Calculated properties

compound & space group & system & functional & remark & result \\
\hline
Cu$_{2}$TiF$_{8}$ & P-3m1 & - & r²SCAN & - & magnetic moment per atom 0.18 μB/atom \\
Fe2PtNi & I4/mmm & (100) surface, 3.6 Å film & r2SCAN+rVV10 & - & magnetic moment per atom 1.91 μB/atom \\
AuRbS$_{2}$ & P4/mbm & - & GGA-PBEsol & - & effective mass of electrons 0.63 mₑ \\
AlGa$_{2}$Ni & Cmcm & - & HSE & doubtful: it includes the strain energy of another functional's geometry & ΔE$_{f}$ -0.32 eV/atom \\
La4Pt3Au & Pmm2 & neutral La vacancy (next to 4 Au and 3 Pt), 32-atom cell, from the pure elements & GGA-PBEsol & - & defect formation enthalpy ΔH$_{f}$ 2.81 eV \\
(110) La$_{2}$Mg surface & P4/mmm & d$_{slab}$ = 5.3 Å & HSEsol & - & electronic density of states near the Fermi level (within about 0.2 eV) 1.301 states/eV per atom \\
CoTaSi & Pnma & neutral antisite Co on the Si sublattice, 24-site supercell & r²SCAN & - & electronic density of states near the Fermi level (within about 0.4 eV) 0.540 states/eV per atom \\
Al$_{5}$Ga & P-3m1 & neutral antisite Ga on the Al sublattice (site 1 of 3), 24-site supercell & r²SCAN & - & average nearest-neighbor outward relaxation at the defect site 0.006 angstrom; displacement d$_{max}$ of the most displaced host atom 0.012 angstrom \\
YAlSi2 & P-3m1 & neutral Y vacancy, 32-atom cell & HSE & doubtful & electronic density of states near the Fermi level (within about 0.4 eV) 0.186 states/eV per atom \\
Ga$_{14}$Se$_{7}$BiTe$_{13}$ & P1 & - & GGA-PBEsol & doubtful & largest on-site spin moment 0.019 Bohr magnetons \\
KNbO3 & P4mm & - & MN15 & - & calculated electronic band gap 4.65 eV \\
AgIr$_{2}$Mg$_{6}$ & P-3m1 & substitutional Cd on the Mg site (next to 4 Ir and 10 Mg), substitution level 1/24 & rev-vdW-DF2 & doubtful: it includes the strain energy of another functional's geometry & energy of substitution 0.15 eV \\
MoNb$_{2}$SiGe & Pmc2$_{1}$ & - & r²SCAN & - & volume 15.8 A^3/atom \\
In8P5As3 & Cm & - & HSE & - & calculated largest gap near E$_{F}$ 0.961 eV; calculated HOMO-LUMO energy gap ΔE$_{HL}$ 0.961 eV \\
TaW6Mo & P4/mmm & Nb substituting for Ta, 1 in 4 & SevenNet-l3i5 (machine-learned potential) & - & energy of substitution 0.33 eV \\
YTa7Se4 & C2/m & close pair & HSE06+D3(BJ) & - & electronic density of states near the Fermi level (within about 0.4 eV) 0.412 states/eV per atom \\
(010) MoTi surface & Pmmn & d$_{slab}$ = 6.7 Å & PET-OMat-S (machine-learned potential) & - & surface energy per unit area 2.14 J/m² \\
B11 AuTi & P4/nmm & substitutional Zr on the Au site, 6.25% Zr doping & HSE & - & electronic density of states near the Fermi level (within about 0.4 eV) 0.459 states/eV per atom \\
CdMgS$_{2}$ & R3m & neutral native Mg interstitial, pure-element reservoirs, 32-atom supercell & LAK & doubtful: it includes the strain energy of another functional's geometry & defect formation enthalpy ΔH$_{f}$ 2.47 eV \\
CoV$_{5}$ & Cmmm & neutral C interstitial, 36-site supercell & WC & - & electronic density of states near the Fermi level (within about 0.4 eV) 1.076 states/eV per atom \\
(001) SrGeN$_{2}$ surface & P2$_{1}$/c & d$_{slab}$ = 5.2 Å & PET-MAD-S 1.6 (machine-learned potential) & - & surface energy per unit area 1.26 J/m² \\
Al$_{2}$CuPt$_{2}$Ru & P-4m2 & neutral Ru vacancy, 24-site supercell & HSE12s & - & electronic density of states near the Fermi level (within about 0.4 eV) 0.451 states/eV per atom \\
Al$_{5}$As$_{2}$Sb$_{3}$ & R3m & neutral Al vacancy (site 1 of 5), pure-element reservoirs, 40-atom supercell & GGA-PBEsol & doubtful & defect formation enthalpy ΔH$_{f}$ 2.03 eV \\
TaS$_{2}$ & R-3m & substitutional Sc on the Ta site, 25% Sc doping & vdW-DF-cx & - & electronic density of states near the Fermi level (within about 0.4 eV) 0.308 states/eV per atom \\
(100) Sn$_{2}$AgPdLa surface & P4/nmm & d$_{slab}$ = 9.1 Å & GGA-PBEsol & - & surface energy per unit area 1.09 J/m² \\
CuAg$_{3}$Co$_{3}$ & R3m & substitutional Au on the Ag site (site 2 of 3), 8.33% Au doping & GGA-PBEsol & - & electronic density of states near the Fermi level (within about 0.4 eV) 0.798 states/eV per atom; spin polarisation near the Fermi level -59.82 %; net spin magnetization integrated over the cell 20.15 Bohr magnetons; largest on-site spin moment 1.751 Bohr magnetons \\
InAgFr$_{2}$Cl$_{6}$ & Fm-3m & neutral Fr vacancy, 40-site supercell & r²SCAN & - & largest on-site spin moment 0.106 Bohr magnetons \\
Pt2Pd4GeSi2 & P1 & neutral Si vacancy (site 2 of 2), 27-atom cell, from the pure elements & r2SCAN+D3(BJ)+SOC & doubtful: it includes the strain energy of another functional's geometry & defect formation enthalpy ΔH$_{f}$ 3.00 eV \\
(110) NiZrHf$_{2}$ surface & P4/mmm & d$_{slab}$ = 6.7 Å & WC & doubtful: it includes the strain energy of another functional's geometry & surface energy per unit area 2.00 J/m² \\
orthorhombic CuSrO$_{2}$ & - & substitutional Mg on the Cu site, substitution level 1/8 & r²SCAN & - & a-axis lattice constant 3.581 angstrom; unit cell dimension b 16.27 angstrom; c 3.929 angstrom; average bond length at the dopant site (4 nearest neighbors) 1.971 angstrom; volume change per atom 0.379 % \\
Si$_{27}$PC$_{4}$ & P1 & pair in the middle configuration & HSE & doubtful: it includes the strain energy of another functional's geometry & pair binding energy (negative = bound) 0.399 eV \\
SnAlMn$_{4}$C$_{2}$ & P-6m2 & neutral Al vacancy, 32-site supercell & GGA-PBEsol & not the ground state & electronic density of states near the Fermi level (within about 0.4 eV) 0.740 states/eV per atom; spin polarisation near the Fermi level -17.65 %; largest on-site spin moment 1.864 Bohr magnetons \\